{"formula": "zinc blende GeSi", "case": "Nb at the Ge position, ordered model, charge +1, Nb relaxed off the site, no free-carrier scattering, 1e20 defects/cm³", "xc": "HSE06 (partly with r²SCAN force constants) + T-matrix and Boltzmann transport", "remark": "the same calculation in r2SCAN missed its lab check on dopants that give free carriers; from a small supercell, whose images affect the defect strongly; the real, disordered material conducts heat much less well", "average defect scattering rate of 0.5 THz phonons from the force-constant difference alone [ns⁻¹]": 0.032, "average defect scattering rate of 1 THz phonons from the force-constant difference alone [ns⁻¹]": 0.56, "average defect scattering rate of 1.5 THz phonons from the force-constant difference alone [ns⁻¹]": 3.6, "average defect scattering rate of 2 THz phonons from the force-constant difference alone [ns⁻¹]": 19, "average defect scattering rate of 3 THz phonons from the force-constant difference alone [ns⁻¹]": 82, "average defect scattering rate of 4 THz phonons from the force-constant difference alone [ns⁻¹]": 67}
{"formula": "diamond (C)", "case": "substitutional Cu, charge -1, 2 unpaired electrons, no free-carrier scattering, 1e20 defects/cm³", "xc": "PBEsol (partly with r²SCAN force constants) + T-matrix and Boltzmann transport", "remark": "the same calculation in r2SCAN missed its lab check on dopants that give free carriers; leaves out scattering by the defect's spin or reorientation; rough, as its spin state depends on the k-points", "average defect scattering rate of 4 THz phonons from the force-constant difference alone [ns⁻¹]": 3.9, "average defect scattering rate of 6 THz phonons from the force-constant difference alone [ns⁻¹]": 35, "average defect scattering rate of 8 THz phonons from the force-constant difference alone [ns⁻¹]": 230, "average defect scattering rate of 12 THz phonons from the force-constant difference alone [ns⁻¹]": 220, "average defect scattering rate of 16 THz phonons from the force-constant difference alone [ns⁻¹]": 180, "average defect scattering rate of 24 THz phonons from the force-constant difference alone [ns⁻¹]": 99}
{"formula": "α-Ga2O3", "sg": "R-3c", "case": "P on O's site, charge -1, no free-carrier scattering, 1e20 defects/cm³", "xc": "HSE06 (partly with r²SCAN force constants) + T-matrix and Boltzmann transport", "remark": "the same calculation in r2SCAN missed its lab check on dopants that give free carriers; the defect's scattering is probably a little low", "average defect scattering rate of 1.5 THz phonons from the force-constant difference alone [ns⁻¹]": 8.4, "average defect scattering rate of 2 THz phonons from the force-constant difference alone [ns⁻¹]": 56, "average defect scattering rate of 3 THz phonons from the force-constant difference alone [ns⁻¹]": 190, "average defect scattering rate of 4 THz phonons from the force-constant difference alone [ns⁻¹]": 130, "average defect scattering rate of 6 THz phonons from the force-constant difference alone [ns⁻¹]": 130, "average defect scattering rate of 8 THz phonons from the force-constant difference alone [ns⁻¹]": 170}
{"formula": "4H-SiC", "case": "Fe at the C position, 4H polytype, quasi-cubic (k) C site, neutral, Fe relaxed off the site, like an interstitial beside a vacancy, 1e20 defects/cm³", "xc": "r²SCAN + T-matrix and Boltzmann transport", "remark": "this method missed its lab check", "average defect scattering rate of 2 THz phonons from the force-constant difference alone [ns⁻¹]": 0.41, "average defect scattering rate of 3 THz phonons from the force-constant difference alone [ns⁻¹]": 2.7, "average defect scattering rate of 4 THz phonons from the force-constant difference alone [ns⁻¹]": 15, "average defect scattering rate of 6 THz phonons from the force-constant difference alone [ns⁻¹]": 120, "average defect scattering rate of 8 THz phonons from the force-constant difference alone [ns⁻¹]": 140, "average defect scattering rate of 12 THz phonons from the force-constant difference alone [ns⁻¹]": 140}